First-principles data

DFT (r2SCAN) predicts that Y2IrPdIn4 [Amm2] has an electronic density of states N(E_F) with SO coupling of 0.51 per eV per atom.

DFT (r2SCAN) predicts that Ir2La2AsPO2 [P4mm] has an electronic density of states N(E_F) with SO coupling of 0.30 per eV per atom.

DFT (r2SCAN) predicts that HfAuZn [P-62m] has an electronic density of states N(E_F) with SO coupling of 0.23 per eV per atom.

r2SCAN+rVV10 gives Ce3PbTl3Se8 [R-3m] an electronic density of states N(E_F) with SO coupling of 0.79 per eV per atom.

DFT (r2SCAN) gives InAu6Y2 [P-3m1] an electronic density of states N(E_F) with SO coupling of 0.39 per eV per atom.

DFT (r2SCAN) predicts that MgAgAuIn [F-43m] has an electronic density of states N(E_F) with SO coupling of 0.22 per eV per atom.

DFT (r2SCAN) predicts that GaIrNiV [I-4m2] has an electronic density of states N(E_F) with SO coupling of 0.29 per eV per atom.

DFT (r2SCAN) gives Ta2RhPt [Cmmm] an electronic density of states N(E_F) with SO coupling of 0.63 per eV per atom and a cohesive energy including spin-orbit coupling of 6.96 eV/atom.

DFT (r2SCAN) gives InPtBa [C2/m] an electronic density of states N(E_F) with SO coupling of 0.61 per eV per atom.

DFT (r2SCAN) predicts that AuY2P2O [C2/m] has an electronic density of states N(E_F) with SO coupling of 0.05 per eV per atom.

DFT (r2SCAN) gives Nb5B2Sb [I4/mcm] an electronic density of states N(E_F) with SO coupling of 0.28 per eV per atom.

DFT (r2SCAN) predicts that Ni12Mn3Ta [P4/mmm] has an electronic density of states N(E_F) with SO coupling of 0.55 per eV per atom and a cohesive energy including spin-orbit coupling of 4.73 eV/atom.

DFT (r2SCAN) gives Hf5FeSb3 [P-62m] an electronic density of states N(E_F) with SO coupling of 0.53 per eV per atom.

DFT (r2SCAN) predicts that Au2AgMg [I4/mmm] has an electronic density of states N(E_F) with SO coupling of 0.28 per eV per atom.

DFT (r2SCAN) predicts that HfNb5 [Cmmm] has an electronic density of states N(E_F) with SO coupling of 1.50 per eV per atom and a cohesive energy including spin-orbit coupling of 6.26 eV/atom.

DFT (r2SCAN) gives PtGd3 [Pnma] an electronic density of states N(E_F) with SO coupling of 0.89 per eV per atom.

r2SCAN+rVV10 predicts that Ta2Te3Se [P-6m2] has an electronic density of states N(E_F) with SO coupling of 0.63 per eV per atom.

DFT (r2SCAN) predicts that Ir4ScGe2 [P42/mnm] has an electronic density of states N(E_F) with SO coupling of 0.46 per eV per atom.

DFT (r2SCAN) gives La4IrPd [C2/c] an electronic density of states N(E_F) with SO coupling of 1.03 per eV per atom.

DFT (r2SCAN) gives Ag3RhHf2 [P4mm] an electronic density of states N(E_F) with SO coupling of 0.39 per eV per atom.

DFT (r2SCAN) gives BiGa4Zn [C2/m] an electronic density of states N(E_F) with SO coupling of 0.22 per eV per atom.

DFT (r2SCAN) predicts that Sn3Ca3Sr4N2 [Cmmm] has an electronic density of states N(E_F) with SO coupling of 0.07 per eV per atom.

DFT (r2SCAN) gives La3Mg3Ir2Pd [P-62m] an electronic density of states N(E_F) with SO coupling of 0.58 per eV per atom.

DFT (r2SCAN) predicts that ZrNb14W [Cmmm] has an electronic density of states N(E_F) with SO coupling of 1.36 per eV per atom and a cohesive energy including spin-orbit coupling of 6.35 eV/atom.